Calculated properties

When a slab model of the tetragonal Hf0.5Zr0.5O2 (100) surface (P42/nmc, free-standing, 7 cation layers) (Miller indices referred to a 3.6 × 3.6 × 5.2 Å cell, alternating Hf and Zr planes, clean surface) is calculated with r²SCAN+rVV10 (remark: not checked against measurements; it may have no barrier to the lower form; only metastable), the cation-plane spacing d(1–2), numbered from the outermost plane, mean of top and bottom is 1.512 angstrom and the cation-plane spacing d(2–3), numbered from the outermost plane, mean of top and bottom is 1.945 angstrom.